[PBEsol on HSE06 geometries] diamond cubic Si (Fd3̄m), iron interstitial (Feᵢ), charge +1, spin 3/2, about C3v symmetry, nucleus: Si with 4 Si at 2.33 to 2.39 Å and 1 Fe at 2.47 Å, 2.47 Å from the atom with the most spin: integrated spin magnetization in the atom's Voronoi volume = 0.054 electrons